[r2SCAN] AlN in P63mc, I1 stacking fault on (0001), with 2×10²⁰ free electrons per cm³: expansion normal to the fault plane = 0.025 angstrom
[rev-vdW-DF2] SbI3 (solid), molecular crystal, space group R-3, 2 formula units per primitive cell (remark: this method missed its lab check on differences between like compounds; the crystal's bond lengths may be wrong, to judge by measurements; the molecule's bonding changes as it leaves the crystal; this functional's sublimation energies depend on the pseudopotentials): ΔE_sub (static, no vibrations) = 127.7 kJ mol⁻¹, Δ_subH at 298 K = 122.9 kJ mol⁻¹, energy required to separate the crystal into isolated molecules frozen at their crystal geometry = 215.3 kJ mol⁻¹, molecular relaxation energy (gas-phase minimum minus isolated molecule at its crystal geometry) = -87.6 kJ mol⁻¹
[transition-state theory on r2SCAN+rVV10] bare Mo(110) slab, tricarbonyl(1,3-cyclohexadiene)ruthenium adsorbed, 1.12 nm² cell, gas at 10 Pa: log10 θ_mol,eq (fractional, non-reactive) at 250 °C = 0.0
[RPBE] isolated Rh adatom at a close-packed step edge of W(110): total-energy difference, adatom at the base of the step minus adatom on the terrace = -0.02 eV
[r2SCAN+rVV10] Cu(100), with half a layer of Cl in fourfold hollows (c(2×2)), reaction Cl* + H2 → H* + HCl, 1.01 nm² cell: dTS(H–Cl) of the bond formed in the reaction = 1.44 angstrom, dTS(H–Cu) of the bond formed in the reaction = 1.67 angstrom, H-H separation in the transition state, bond broken in the reaction = 1.17 angstrom, Cl-Cu interatomic distance at the TS geometry (min. of 4 bonds broken in the reaction) = 2.70 angstrom, longest chlorine–copper distance in the transition state among the 4 such bonds broken in the reaction = 3.32 angstrom, lower limit of the transition-state imaginary frequency = 218 cm^-1
[binary-encounter-Bethe (BEB) theory on Hartree-Fock orbitals with an ωB97M-V threshold] gaseous MoBr5, name: molybdenum pentabromide (remark: not checked against measurements; its ionization threshold is unsure; Hartree-Fock's electronic state may differ from DFT's): peak total electron-impact ionisation cross-section = 22.7 Å², incident electron energy at maximum ionization cross section = 65 eV
[rev-vdW-DF2] bare monoclinic HfO2(-111), ordered monolayer of the phosphonic acid C6H7O3P (R-PO(OH)2 → RPO3H* + H*, R = phenyl, H* on a surface anion), 2.29 molecules per nm², 1 per cell (remark: this kind of calculation missed its lab check; such tilts were far too large; protons moved, so the layer isn't quite the equation's product): chain tilt angle from the surface normal = 9 deg
[r2SCAN+rVV10] OH-terminated amorphous InGaZnO4 (6.9 OH nm⁻²), surface O atom (bonded to 2 H and In; donating an H bond to Cl, donating an H bond to O; 0.2 Å above the adsorbate-free surface's top heavy atom) beside intact adsorbed BCl3, coverage 0.86 per nm² (remark: one small patch, and a learned potential made the glass; the surface is metastable, as it has a lower form; a bond of the surface opens): distance from O to its nearest bonded H neighbour = 0.98 angstrom, d_max(O–H) = 1.00 angstrom, r(O-In) = 2.22 angstrom, H-bond distance between its own H and the accepting Cl atom = 2.30 angstrom, H-bond distance between its own H and the accepting O atom = 1.72 angstrom
[r2SCAN+rVV10] otherwise clean GaN(10-10), reaction CH3* + H* → CH2* + H2(g) (elimination from an adsorbed fragment; the group's H leaves with the other site's H) at two bonded surface atoms (Ga-CH3 and N-H), 1.32 nm² cell (remark: not checked against measurements): activation barrier = 4.55 eV
[r2SCAN+rVV10] polar o-HfO2 with 6.25% of the cations replaced by Gd and 1.56% of the O sites left vacant as compensation, (111) film at +2% biaxial strain, one quasi-random Hf30Gd2O63 cell, single domain, axis 1 the long one and 3 along the polarization as counted from fluorite: electronic (clamped-ion) part of the piezoelectric coefficient e33 = 0.56 C/m², ionic contribution to the piezoelectric coefficient e33 = -2.06 C/m², clamped-ion elastic constant C33 = 424 GPa
[rev-vdW-DF2] N(CH3)2_ad → CH3NCH2_ad + H_ad on IrSi (011) (Si-terminated, axes b < a < c) (remark: not checked against measurements): reaction energy at infinite separation of the adsorbed species = 0.29 eV
[r2SCAN-D4/SMD//B3LYP-D4] wet-chemical oxidation by aqueous ClO⁻ of the Ge-H bond in GeH(GeH3)2-H (cluster model for germanium), 3 further explicit waters, etchant at 1 mol/L, one-step oxidation (remark: this method missed its lab check; the change with temperature is unreliable; B3LYP-D4 and ωB97M-V disagree, so the saddle may be misplaced; ωB97M-V's barriers for Ge and SiGe are far above those from measured etch rates): log₁₀(k_TST/s⁻¹) per bond (80 °C, [etchant] = 1 M) = 0.1
[dielectric-dependent r2SCAN hybrid on r2SCAN geometries] cubic cadmium(II) telluride in F-43m, cubic, full 60° dislocation, Burgers vector 1/2⟨110⟩, line along ⟨110⟩, glide plane (111), core structure: glide set, with a 5/7 ring and a single period, dipole array with cores 22 Å apart (remark: the same calculation in HSE06 missed its lab check): topmost filled level over both cores, measured from the top of the bulk valence band, at a bulk gap of 1.82 eV = 0.82 eV, E_LUMO − E_VBM(bulk), lowest over both cores (bulk Eg = 1.82 eV) = 1.69 eV
[r2SCAN-D4//ωB97X-D3(BJ)] the gas-phase dissociation BiBr3 → BiBr2 + Br (remark: not checked against measurements): energy required to break the bond at T = 0 K = 2.62 eV
[r2SCAN on r2SCAN+rVV10 geometries] hydrogenated amorphous silicon carbide (SiC:H) with 42% H (modelled as Si40C44H60), one Xe atom, at one cell's lowest site, centred 2.22 Å from the nearest atom of the undisturbed glass, closest contact Xe to H 2.44 Å (remark: not checked against measurements; the glass is a bond-switching model): binding energy of the dissolved species in the host (free gas as zero, negative if bound) = 1.00 eV
[B2GP-PLYP-D3(BJ)//ωB97X-D3(BJ)] gas-phase ion-pair formation e⁻ + SnMeBr2 → SnMeBr⁺ + Br⁻ + e⁻ (remark: not checked against measurements): thermochemical threshold Eth(0 K) = 7.14 eV
[B2GP-PLYP-D3(BJ)//ωB97X-D3(BJ)] gaseous Rh(NMe2)2, name: bis(dimethylamido)rhodium (remark: not checked against measurements): VIE = 7.37 eV, VEA = 1.05 eV
[r2SCAN+rVV10 with PBEsol's Born charges and ε∞] anatase TiO2 with 2 Al for Ti and 1 O vacancy in 8 formula units, lowest arrangement found, (001) film at +2% biaxial strain, space group P-1, the ideal anatase cell's axes a ≤ b, single domain at 0 K and fixed strain (remark: this method missed its lab check): effective dielectric constant perpendicular to the film plane over a ±1 MV/cm field range = 17.4, out-of-plane induced polarization at 1 MV/cm = 1.46 μC/cm², stored energy density at an out-of-plane field of 1 MV/cm = 0.73 J/cm³
[r2SCAN] amorphous Ga2O3, Ga atom (bonded to 4 O and 1 H; to 5 O without the defect; 1.93 Å from the defect) at an O vacancy holding one H (charge +1; as H on metal; the missing O was bonded to 3 Ga; nearest metals Ga at 1.8 Å, Ga at 2.0 Å, Ga at 2.9 Å, Ga at 3.0 Å and Ga at 3.4 Å) (remark: not checked against measurements; a learned potential made the glass; without the cell's charged background, about 0.2 eV higher per unit of positive charge; with the core hole its sign may differ): Ga 1s binding energy shift in the initial-state approximation, relative to the Ga mean in the pristine film = 0.32 eV, initial-state Ga 1s core-level binding energy shift relative to the same atom in the defect-free structure = 0.43 eV
[transition-state theory on r2SCAN+rVV10] bare Co(0001) slab, reaction MoO2Cl2 → MoO2Cl* + Cl* at a full inhibitor layer of ethanol (bound by EtOH → C2H5O* + ½ H2; 5.4 per nm²), 1.47 nm² cell, gas at 10 Pa (remark: not checked against measurements; from a constrained structure, not a true saddle; the adsorbed precursor is ionized, so this holds only at about one per cell; the inhibitors move aside, over an unknown barrier; the product can fall back, so it assumes a further step that takes 1 s; the top may be a constrained point on the way into the layer; with estimated vibrations): log10 of the site-normalized net reaction rate in s⁻¹ at 250 °C, with competing channels neglected = 2.0, log10 of the site-normalized net reaction rate in s⁻¹ at 400 °C, with competing channels neglected = -1.4, log10 of the site-normalized net reaction rate in s⁻¹ at 550 °C, with competing channels neglected = -3.5
[transition-state theory on ωB97M-V//r2SCAN+rVV10] amorphous SiO2 surface with an OH density of 4.1 nm⁻², reaction [C5H9O2]* + Ru(tmm)(CO)3 → [C5H9O2]Ru(tmm)(CO)2* + CO (Ru(tmm)(CO)3 = tricarbonyl(trimethylenemethane)ruthenium) at a full inhibitor layer of pivalic acid (bound by tBuCOOH + OH* → C5H9O2* + H2O; 2.8 per nm²), 1.45 nm² cell, gas at 10 Pa (remark: not checked against measurements; an unconfirmed saddle; one patch of a glass that a learned potential made; the slab has a lower form; with estimated vibrations): Arrhenius activation energy of the reaction from the adsorbed state at 250 °C = 1.95 eV, log10[k(250 °C)/s⁻¹] for the adsorbed precursor state reacting = -6.9, lg(k_rev/s⁻¹), T = 250 °C = 8.4, log10 of the probability of reaction per gas-surface collision at 250 °C = -18.5
[PBEsol] Hf2Ni2Sn in P4/mbm (remark: not checked against measurements; the phonons aren't converged; the lattice has imaginary phonons at 295 K in one or more functionals): ρλ along the a axis at constant λ = 34.9 ×10⁻¹⁶ Ω m², ρλ along the c axis at constant λ = 8.09 ×10⁻¹⁶ Ω m², directionally averaged resistivity–mean free path product, constant-λ approximation = 16.6 ×10⁻¹⁶ Ω m²
[r2SCAN] orthorhombic CoMo3B3 in Cmcm, orthorhombic, r2SCAN structure, axes a < b < c: average carrier speed at the Fermi level = 3.15 ×10⁵ m/s
[LDA on r2SCAN+rVV10 geometries] (10-10)-oriented 180° wall in LiNbO3 (R3c), the X wall, at +2% biaxial strain across the polar axis (remark: not checked against measurements; the cell's two walls differ): domain-wall energy = 124.9 mJ/m², Ea for one-step motion of the whole domain wall, per unit area = 12.5 mJ/m²
[r2SCAN+rVV10] bare Ru(0001) slab, reaction RuO4 → RuO4* (between the inhibitors) at a full inhibitor layer of butylphosphonic acid (bound by BuPO3H2 → PC4H10O3* + ½ H2; 5.7 per nm²), less one molecule per cell,, 1.57 nm² cell (remark: not checked against measurements; other bonds change too; the adsorbed precursor is ionized, so this holds only at about one per cell; the reference layer relaxed to a lower form; the top may be a constrained point on the way into the layer): ETS − EIS, with the adsorbed state as initial state (IS) = 0.01 eV
[rev-vdW-DF2] single W adatom on one-layer WSe2 (remark: the same calculation in r2SCAN+rVV10 missed its lab check on barriers; the adatom is metastable, as it's lower once it enters or rearranges the surface): adatom migration barrier for hopping in the most favourable direction = 0.310 eV
[a mean-field microkinetic model on RPBE//rev-vdW-DF2 (worse than guessing on published processes)] rhodium deposition on a Rh(111) substrate by thermal ALD with sequential Rh(CpEt)(CO)2 and CH3CH(CH3)OH exposures, doses: 10 Pa for 2 s then 100 Pa for 10 s, with 5 s purges (remark: this model missed its lab check; the model has no sink for the precursor's carbon, so any that stays limits growth; unlimited, CVD-like growth from an endless supply of gas, with solid C favoured): net Rh gain per ALD cycle at a substrate temperature of 200 °C = 15 atoms/nm², net Rh gain per ALD cycle at a substrate temperature of 300 °C = 220 atoms/nm², net Rh gain per ALD cycle at a substrate temperature of 400 °C = 190 atoms/nm²
[transition-state theory on ωB97M-V//PBE0-D3(BJ) with Lindemann falloff] the gas-phase reaction CH3CH2OH → C2H4 + H2O (remark: this method missed its lab check on main-group rates): base-10 logarithm of the reaction rate constant in s⁻¹ at 300 °C in N2 at 100 Pa = -11.2
[ωB97M-V//ωB97X-D3(BJ)] gas-phase dissociative ionization e⁻ + PH(NMe2) → PH + NMe2⁺ + 2 e⁻ (remark: not checked against measurements; a ground state's spin is unsure; the ion is taken intact, though it has a lower isomer): thermochemical threshold Eth(0 K) = 11.81 eV
[PBE0-D3(BJ)//ωB97X-D3(BJ)] gas-phase bond fission of GeH(OH) yielding Ge(OH) + H (remark: not checked against measurements): energy required to break the bond at T = 0 K = 2.75 eV
[collision-limit rate theory on ωB97M-V//ωB97X-D3(BJ)] gas-phase silylation reaction ScCl3 + SiHCl3 → Sc(SiCl3)Cl2 + HCl (remark: not checked against measurements; no saddle was found, and the real rate may be far lower; a second search found a slower path, over a saddle): log10 of an upper bound on the fraction of collisions that lead to reaction at 100 °C in the high-pressure limit = -20.8, log10 of an upper bound on the fraction of collisions that lead to reaction at 200 °C in the high-pressure limit = -16.5, log10 of an upper bound on the fraction of collisions that lead to reaction at 300 °C in the high-pressure limit = -13.8, log10 of an upper bound on the fraction of collisions that lead to reaction at 400 °C in the high-pressure limit = -11.8
[ωB97M-V/SMD//B3LYP-D4] the second transition state in the aqueous cleavage of the Nb-O bond of NbO(OH)2-ONbO(OH)2 (a cluster model of Nb2O5) by H2O2 (keeping its O-O bond), 3 further explicit waters, etchant at 1 mol/L, a path on which the metal first binds the new group; at this point: H transfer: Wiberg bond index of the Nb–O bond to the leaving group = 0.43, charge of the central Nb in Knizia's intrinsic atomic orbital scheme = 1.84 e, IAO charge q(O) of the leaving atom = -0.83 e